Relaxed structures from a DFT study of interstitial V at the 90° Shockley partial in Si (Fd-3m)

They can include metastable forms and reference structures, such as a clean host or a free molecule. Learned potentials proposed many of the starting structures, and made any amorphous part.

The defect in the dipole's cell (Si576V, charge +2, net moment 3 μB), relaxed in r2SCAN:
577
Lattice="18.8433 -18.9121 -0.0004 21.0148 18.9121 -0.0003 0 0 15.3992" pbc="T T T"
Si 16.454 -12.984 0.049
Si 23.077 -12.991 0.044
Si 18.669 -12.199 0.04
Si 25.251 -12.161 0.036
Si 11.928 -9.844 0.033
Si 14.167 -9.045 0
Si 9.704 -5.785 0.047
Si 29.555 -3.714 0.001
Si 30.716 5.805 0.046
Si 26.254 9.062 0
Si 28.493 9.861 0.033
Si 21.756 12.212 0.041
Si 17.354 12.999 0.043
Si 23.97 13.001 0.049
Si 21.004 -16.149 0.104
Si 16.557 -15.343 0.095
Si 7.474 -6.652 0.052
Si 9.693 -3.369 0.068
Si 31.771 -2.89 0.119
Si 5.066 -2.746 0.11
Si 35.359 2.767 0.11
Si 8.643 2.896 0.128
Si 30.724 3.387 0.066
Si 4.338 3.569 0.102
Si 32.948 6.669 0.052
Si 15.178 12.169 0.054
Si 17.263 15.349 0.125
Si 23.87 15.36 0.095
Si 19.434 16.169 0.107
Si 37.951 -0.387 0.197
Si 2.48 0.406 0.197
Si 4.737 -0.391 0.263
Si 35.695 0.413 0.27
Si 31.316 -0.606 0.515
Si 9.087 0.618 0.533
Si 29.053 -0.589 1.421
Si 11.357 0.627 1.421
Si 15.741 -0.394 1.687
Si 22.409 -0.382 1.748
Si 18.003 0.397 1.748
Si 24.67 0.412 1.688
Si 26.363 -5.928 1.849
Si 26.398 -3.591 1.805
Si 13.146 -3.471 1.821
Si 19.896 -3.539 1.821
Si 15.446 -2.739 1.815
Si 22.132 -2.731 1.811
Si 18.284 2.745 1.811
Si 24.97 2.757 1.814
Si 11.774 2.909 1.782
Si 27.269 3.49 1.821
Si 13.989 3.591 1.8
Si 20.519 3.552 1.822
Si 14.055 5.929 1.845
Si 15.29 -9.836 1.929
Si 21.94 -9.844 1.916
Si 28.513 -9.804 1.868
Si 17.523 -9.053 1.916
Si 24.136 -9.039 1.907
Si 30.751 -6.79 1.875
Si 17.555 -6.69 1.873
Si 24.155 -6.696 1.863
Si 13.083 -5.851 1.878
Si 19.788 -5.898 1.865
Si 28.595 -2.848 1.886
Si 20.63 5.911 1.863
Si 27.337 5.87 1.877
Si 16.258 6.702 1.86
Si 22.862 6.703 1.873
Si 9.681 6.792 1.86
Si 16.285 9.047 1.906
Si 22.898 9.066 1.917
Si 11.895 9.803 1.869
Si 18.481 9.852 1.916
Si 25.129 9.851 1.929
Si 17.693 -16.138 2.028
Si 19.891 -15.346 2.021
Si 13.088 -13.013 1.983
Si 19.782 -12.991 1.972
Si 15.316 -12.207 1.968
Si 21.98 -12.198 1.963
Si 10.813 -9.021 1.959
Si 10.825 -6.617 1.96
Si 32.924 -5.986 1.978
Si 6.317 -5.884 1.983
Si 32.856 -3.661 2.035
Si 6.243 -3.512 2.022
Si 34.982 -2.752 2.037
Si 8.464 -2.648 2.029
Si 31.954 2.657 2.022
Si 5.434 2.768 2.038
Si 34.177 3.525 2.021
Si 7.563 3.658 2.04
Si 7.502 5.989 1.967
Si 29.595 6.634 1.96
Si 29.609 9.039 1.959
Si 18.446 12.206 1.967
Si 25.106 12.221 1.968
Si 20.642 13.005 1.971
Si 20.539 15.36 2.026
Si 22.735 16.156 2.029
Si 1.41 -0.397 2.116
Si 39.018 0.415 2.117
Si 34.619 -0.407 2.21
Si 5.803 0.422 2.212
Si 8.083 -0.311 2.392
Si 32.336 0.312 2.38
Si 12.371 -0.304 3.416
Si 28.036 0.33 3.426
Si 25.744 -0.39 3.588
Si 14.665 0.406 3.587
Si 16.549 -3.537 3.746
Si 23.189 -3.529 3.743
Si 18.811 -2.748 3.743
Si 25.407 -2.732 3.726
Si 12.022 -2.645 3.738
Si 19.079 -0.397 3.679
Si 21.334 0.412 3.68
Si 14.996 2.749 3.717
Si 28.396 2.669 3.739
Si 21.606 2.763 3.743
Si 17.218 3.54 3.739
Si 23.867 3.552 3.746
Si 10.77 3.755 3.732
Si 18.634 -9.84 3.846
Si 25.217 -9.828 3.836
Si 27.414 -9.056 3.793
Si 14.167 -9.045 3.849
Si 20.848 -9.047 3.836
Si 14.195 -6.664 3.807
Si 20.879 -6.69 3.793
Si 27.417 -6.737 3.775
Si 29.634 -6.059 3.78
Si 16.45 -5.899 3.793
Si 23.094 -5.885 3.785
Si 29.66 -3.757 3.772
Si 17.324 5.897 3.781
Si 23.97 5.915 3.792
Si 10.776 6.06 3.772
Si 12.994 6.737 3.77
Si 19.538 6.7 3.793
Si 26.223 6.681 3.806
Si 13.002 9.058 3.794
Si 19.573 9.057 3.837
Si 26.255 9.061 3.849
Si 15.198 9.83 3.835
Si 21.786 9.853 3.846
Si 16.554 -15.344 3.944
Si 16.453 -12.985 3.899
Si 23.077 -12.992 3.894
Si 18.669 -12.199 3.89
Si 25.25 -12.161 3.886
Si 11.928 -9.844 3.883
Si 7.474 -6.652 3.902
Si 9.704 -5.785 3.897
Si 9.693 -3.369 3.918
Si 30.728 3.383 3.914
Si 30.718 5.801 3.894
Si 32.948 6.669 3.902
Si 28.493 9.861 3.883
Si 15.178 12.162 3.894
Si 21.755 12.212 3.89
Si 17.346 13.003 3.895
Si 23.969 13.001 3.899
Si 23.87 15.36 3.946
Si 21.004 -16.15 3.954
Si 31.778 -2.878 3.972
Si 5.066 -2.746 3.96
Si 37.943 -0.389 4.045
Si 2.479 0.405 4.047
Si 35.357 2.763 3.958
Si 8.644 2.896 3.977
Si 4.337 3.568 3.952
Si 17.24 15.354 3.951
Si 19.416 16.166 3.952
Si 4.736 -0.391 4.113
Si 35.687 0.408 4.111
Si 31.331 -0.602 4.378
Si 9.087 0.618 4.382
Si 29.063 -0.61 5.271
Si 11.357 0.628 5.271
Si 15.742 -0.395 5.536
Si 24.67 0.412 5.538
Si 28.634 -2.887 5.646
Si 22.41 -0.382 5.598
Si 18.004 0.397 5.598
Si 11.774 2.909 5.631
Si 13.987 3.597 5.649
Si 28.516 -9.803 5.713
Si 30.74 -6.793 5.713
Si 17.557 -6.689 5.723
Si 24.158 -6.695 5.714
Si 13.083 -5.852 5.727
Si 19.79 -5.898 5.714
Si 26.363 -5.924 5.693
Si 26.424 -3.587 5.651
Si 13.146 -3.471 5.671
Si 19.894 -3.539 5.673
Si 15.447 -2.74 5.665
Si 22.129 -2.73 5.664
Si 18.284 2.746 5.66
Si 24.97 2.756 5.665
Si 27.269 3.491 5.671
Si 20.519 3.552 5.672
Si 14.051 5.936 5.691
Si 20.63 5.911 5.713
Si 27.337 5.871 5.727
Si 16.258 6.701 5.711
Si 22.862 6.703 5.722
Si 9.681 6.794 5.708
Si 11.899 9.804 5.715
Si 13.09 -13.01 5.832
Si 19.782 -12.991 5.821
Si 15.317 -12.205 5.818
Si 21.98 -12.198 5.812
Si 15.292 -9.834 5.779
Si 21.94 -9.844 5.766
Si 17.523 -9.052 5.766
Si 10.813 -9.022 5.809
Si 24.136 -9.039 5.755
Si 10.825 -6.617 5.81
Si 32.916 -5.981 5.814
Si 6.317 -5.884 5.832
Si 7.502 5.99 5.816
Si 29.595 6.632 5.808
Si 16.284 9.043 5.753
Si 29.609 9.037 5.808
Si 22.898 9.066 5.766
Si 18.478 9.854 5.765
Si 25.129 9.85 5.779
Si 18.446 12.207 5.812
Si 25.106 12.221 5.818
Si 20.641 13.006 5.821
Si 17.692 -16.138 5.877
Si 19.89 -15.347 5.87
Si 32.865 -3.65 5.881
Si 6.243 -3.512 5.872
Si 34.99 -2.752 5.886
Si 8.464 -2.647 5.879
Si 31.958 2.667 5.876
Si 5.434 2.768 5.888
Si 34.18 3.53 5.87
Si 7.563 3.659 5.89
Si 20.53 15.361 5.869
Si 22.728 16.155 5.877
Si 1.408 -0.398 5.965
Si 39.015 0.414 5.963
Si 34.621 -0.407 6.06
Si 5.803 0.422 6.061
Si 8.083 -0.311 6.242
Si 32.343 0.331 6.232
Si 12.371 -0.304 7.265
Si 28.04 0.329 7.26
Si 25.75 -0.389 7.437
Si 14.665 0.406 7.435
Si 19.079 -0.397 7.529
Si 21.335 0.413 7.529
Si 27.415 -9.054 7.637
Si 20.881 -6.689 7.644
Si 27.42 -6.735 7.62
Si 29.636 -6.054 7.624
Si 16.45 -5.899 7.643
Si 23.096 -5.884 7.634
Si 29.659 -3.752 7.576
Si 16.548 -3.537 7.596
Si 23.195 -3.528 7.592
Si 18.809 -2.747 7.594
Si 25.415 -2.732 7.562
Si 12.023 -2.645 7.588
Si 14.996 2.749 7.563
Si 28.397 2.668 7.587
Si 21.607 2.763 7.593
Si 17.218 3.538 7.588
Si 23.867 3.553 7.596
Si 10.77 3.756 7.582
Si 17.325 5.894 7.63
Si 23.97 5.915 7.642
Si 10.776 6.061 7.62
Si 12.994 6.739 7.621
Si 19.538 6.699 7.642
Si 13.001 9.061 7.64
Si 16.454 -12.984 7.749
Si 23.078 -12.992 7.743
Si 18.669 -12.199 7.74
Si 25.251 -12.16 7.734
Si 11.928 -9.844 7.733
Si 18.634 -9.839 7.696
Si 25.218 -9.827 7.684
Si 14.167 -9.044 7.699
Si 20.85 -9.047 7.686
Si 14.195 -6.664 7.657
Si 9.704 -5.785 7.747
Si 30.718 5.803 7.746
Si 26.223 6.681 7.656
Si 19.573 9.057 7.683
Si 26.255 9.061 7.699
Si 15.199 9.83 7.682
Si 21.787 9.853 7.695
Si 28.493 9.861 7.732
Si 15.179 12.162 7.723
Si 21.755 12.212 7.739
Si 17.347 13.003 7.742
Si 23.969 13.001 7.749
Si 21.004 -16.15 7.803
Si 16.555 -15.343 7.794
Si 7.474 -6.653 7.752
Si 9.693 -3.369 7.767
Si 31.776 -2.876 7.813
Si 5.066 -2.746 7.809
Si 35.358 2.765 7.807
Si 8.644 2.897 7.827
Si 30.727 3.387 7.764
Si 4.337 3.568 7.802
Si 32.948 6.67 7.751
Si 17.243 15.355 7.799
Si 23.869 15.36 7.792
Si 19.418 16.166 7.804
Si 37.946 -0.389 7.895
Si 2.479 0.406 7.895
Si 4.736 -0.391 7.962
Si 35.691 0.41 7.957
Si 31.338 -0.599 8.223
Si 9.087 0.619 8.232
Si 29.071 -0.585 9.116
Si 11.357 0.627 9.121
Si 28.609 -2.862 9.431
Si 15.741 -0.394 9.385
Si 22.411 -0.382 9.448
Si 18.003 0.397 9.447
Si 24.673 0.412 9.385
Si 26.367 -5.927 9.538
Si 26.408 -3.591 9.501
Si 13.146 -3.471 9.521
Si 19.896 -3.539 9.523
Si 15.446 -2.739 9.515
Si 22.132 -2.73 9.512
Si 18.284 2.745 9.51
Si 24.971 2.757 9.514
Si 11.774 2.908 9.48
Si 27.27 3.49 9.519
Si 13.989 3.591 9.497
Si 20.519 3.552 9.521
Si 14.055 5.929 9.534
Si 15.291 -9.834 9.629
Si 21.941 -9.844 9.616
Si 28.514 -9.801 9.558
Si 17.523 -9.052 9.616
Si 24.137 -9.038 9.603
Si 30.751 -6.782 9.556
Si 17.555 -6.689 9.573
Si 24.158 -6.696 9.565
Si 13.083 -5.851 9.577
Si 19.788 -5.897 9.563
Si 20.63 5.911 9.562
Si 27.337 5.87 9.577
Si 16.259 6.699 9.56
Si 22.862 6.704 9.572
Si 9.681 6.794 9.556
Si 16.287 9.042 9.598
Si 22.899 9.066 9.615
Si 11.894 9.81 9.562
Si 18.481 9.852 9.614
Si 25.129 9.851 9.628
Si 17.694 -16.137 9.726
Si 19.891 -15.346 9.72
Si 13.09 -13.01 9.682
Si 19.783 -12.991 9.671
Si 15.317 -12.205 9.668
Si 21.981 -12.197 9.662
Si 10.813 -9.021 9.658
Si 10.825 -6.617 9.659
Si 32.927 -5.988 9.651
Si 6.318 -5.884 9.682
Si 32.864 -3.662 9.712
Si 6.243 -3.512 9.721
Si 34.987 -2.749 9.733
Si 8.464 -2.648 9.728
Si 31.957 2.67 9.727
Si 5.434 2.769 9.737
Si 34.181 3.53 9.718
Si 7.564 3.659 9.739
Si 7.502 5.991 9.665
Si 29.595 6.635 9.658
Si 29.609 9.039 9.658
Si 18.446 12.205 9.658
Si 25.106 12.221 9.667
Si 20.642 13.005 9.671
Si 20.539 15.36 9.715
Si 22.734 16.156 9.726
Si 1.411 -0.397 9.815
Si 39.018 0.416 9.811
Si 34.626 -0.403 9.908
Si 5.803 0.423 9.911
Si 8.083 -0.311 10.091
Si 32.348 0.332 10.077
Si 12.371 -0.304 11.116
Si 28.041 0.33 11.112
Si 25.749 -0.387 11.287
Si 14.665 0.405 11.286
Si 29.624 -3.695 11.374
Si 16.548 -3.536 11.446
Si 23.193 -3.528 11.442
Si 18.81 -2.747 11.443
Si 25.414 -2.728 11.415
Si 12.022 -2.645 11.438
Si 19.079 -0.397 11.378
Si 21.333 0.413 11.378
Si 14.997 2.748 11.414
Si 28.396 2.67 11.438
Si 21.606 2.764 11.442
Si 17.218 3.539 11.439
Si 23.866 3.554 11.445
Si 10.77 3.753 11.431
Si 18.634 -9.839 11.546
Si 25.22 -9.822 11.534
Si 14.167 -9.044 11.549
Si 20.849 -9.047 11.535
Si 27.421 -9.048 11.483
Si 14.195 -6.664 11.507
Si 20.877 -6.689 11.493
Si 27.414 -6.724 11.48
Si 29.64 -6.051 11.47
Si 16.45 -5.899 11.492
Si 23.091 -5.884 11.481
Si 17.325 5.895 11.48
Si 23.969 5.916 11.492
Si 10.775 6.058 11.468
Si 12.997 6.723 11.466
Si 19.539 6.699 11.492
Si 26.223 6.681 11.506
Si 13.015 9.044 11.466
Si 19.574 9.057 11.533
Si 26.254 9.062 11.549
Si 15.207 9.823 11.532
Si 21.788 9.853 11.545
Si 16.557 -15.343 11.643
Si 16.454 -12.983 11.599
Si 23.079 -12.989 11.593
Si 18.67 -12.199 11.59
Si 25.254 -12.157 11.584
Si 11.928 -9.843 11.583
Si 7.474 -6.652 11.602
Si 9.704 -5.785 11.597
Si 9.693 -3.369 11.617
Si 31.808 -2.847 11.646
Si 30.726 3.39 11.615
Si 30.717 5.806 11.596
Si 32.949 6.67 11.601
Si 28.493 9.861 11.582
Si 15.179 12.157 11.561
Si 21.756 12.212 11.589
Si 17.352 12.997 11.594
Si 23.97 13.001 11.599
Si 17.26 15.349 11.629
Si 23.871 15.36 11.644
Si 19.432 16.168 11.649
Si 21.005 -16.148 11.653
Si 5.067 -2.746 11.659
Si 37.951 -0.387 11.744
Si 2.481 0.407 11.746
Si 35.359 2.769 11.657
Si 8.643 2.896 11.676
Si 4.339 3.57 11.651
Si 4.737 -0.391 11.812
Si 35.696 0.414 11.804
Si 31.335 -0.583 12.077
Si 9.087 0.618 12.082
Si 29.071 -0.59 12.966
Si 11.357 0.627 12.971
Si 15.741 -0.395 13.235
Si 24.668 0.414 13.234
Si 26.411 -3.598 13.345
Si 28.615 -2.861 13.347
Si 22.408 -0.381 13.297
Si 18.003 0.397 13.297
Si 11.774 2.909 13.331
Si 13.989 3.592 13.348
Si 28.492 -9.812 13.412
Si 30.752 -6.912 13.422
Si 17.555 -6.689 13.423
Si 24.145 -6.697 13.413
Si 13.083 -5.851 13.427
Si 19.788 -5.897 13.413
Si 26.35 -5.93 13.392
V 30.727 -4.489 13.445
Si 13.146 -3.471 13.371
Si 19.895 -3.539 13.372
Si 15.446 -2.739 13.364
Si 22.13 -2.73 13.362
Si 18.284 2.745 13.36
Si 24.969 2.758 13.364
Si 27.268 3.492 13.369
Si 20.519 3.552 13.371
Si 14.055 5.93 13.389
Si 20.631 5.911 13.412
Si 27.336 5.871 13.427
Si 16.26 6.699 13.411
Si 22.862 6.703 13.422
Si 9.68 6.783 13.407
Si 11.903 9.702 13.414
Si 13.09 -13.009 13.532
Si 19.782 -12.991 13.521
Si 15.317 -12.205 13.518
Si 21.98 -12.198 13.512
Si 15.291 -9.834 13.479
Si 21.939 -9.844 13.465
Si 17.523 -9.052 13.466
Si 10.813 -9.021 13.509
Si 24.136 -9.04 13.454
Si 10.825 -6.617 13.51
Si 32.955 -6.004 13.508
Si 6.318 -5.884 13.532
Si 7.499 5.987 13.516
Si 29.594 6.635 13.509
Si 16.288 9.043 13.453
Si 29.608 9.039 13.508
Si 22.899 9.066 13.465
Si 18.483 9.851 13.465
Si 25.13 9.851 13.478
Si 18.449 12.204 13.512
Si 25.106 12.221 13.518
Si 20.644 13.005 13.521
Si 17.694 -16.137 13.576
Si 19.891 -15.346 13.57
Si 32.979 -3.606 13.582
Si 6.243 -3.512 13.571
Si 35.086 -2.714 13.588
Si 8.464 -2.647 13.578
Si 31.957 2.673 13.576
Si 5.433 2.768 13.587
Si 34.182 3.53 13.57
Si 7.563 3.656 13.589
Si 20.537 15.36 13.57
Si 22.734 16.156 13.577
Si 1.411 -0.397 13.665
Si 39.019 0.415 13.664
Si 34.629 -0.381 13.761
Si 5.803 0.422 13.761
Si 8.083 -0.311 13.941
Si 32.343 0.333 13.938
Si 12.371 -0.304 14.965
Si 28.031 0.329 14.965
Si 25.742 -0.388 15.134
Si 14.665 0.405 15.136
Si 19.079 -0.397 15.228
Si 21.334 0.413 15.229
Si 27.415 -9.058 15.346
Si 20.877 -6.689 15.343
Si 27.4 -6.736 15.316
Si 29.625 -6.077 15.346
Si 16.449 -5.899 15.343
Si 23.091 -5.884 15.335
Si 16.548 -3.537 15.296
Si 23.195 -3.528 15.288
Si 18.809 -2.748 15.293
Si 25.418 -2.73 15.264
Si 12.022 -2.645 15.288
Si 14.997 2.748 15.265
Si 28.394 2.669 15.286
Si 21.606 2.763 15.292
Si 17.218 3.539 15.289
Si 23.866 3.553 15.295
Si 10.77 3.753 15.282
Si 17.325 5.895 15.332
Si 23.969 5.916 15.342
Si 10.776 6.059 15.323
Si 12.998 6.723 15.322
Si 19.539 6.699 15.342
Si 18.634 -9.839 15.396
Si 25.215 -9.827 15.385
Si 20.849 -9.047 15.385
Si 14.195 -6.664 15.357
Si 26.223 6.681 15.356
Si 13.015 9.043 15.364
Si 19.574 9.057 15.386
Si 15.205 9.832 15.38
Si 21.788 9.852 15.396
